RhHfAs (010) in Pnma (7.8 Å thick layer) was studied in optB86b-vdW, where its D(E) averaged from about 0.2 eV below to about 0.2 eV above E_F equals 0.552 states/eV per atom.
The (100) surface of MoSi2-type Au2Al in I4/mmm (8.3 Å film) was studied in GGA-PBEsol, where its D(E) averaged from about 0.2 eV below to about 0.2 eV above E_F equals 0.309 states/eV per atom.
Within optB88-vdW, Ga2Pt4Sr (001) in P42/mnm (10.0 Å thick layer) (remark: doubtful) is found to have a D(E) averaged from about 0.2 eV below to about 0.2 eV above E_F of 0.368 states/eV per atom.
Pd3Mo (100) in I4/mmm (5.7 Å thick layer) was studied in vdW-DF3-opt2, where its D(E) averaged from about 0.2 eV below to about 0.2 eV above E_F equals 1.290 states/eV per atom.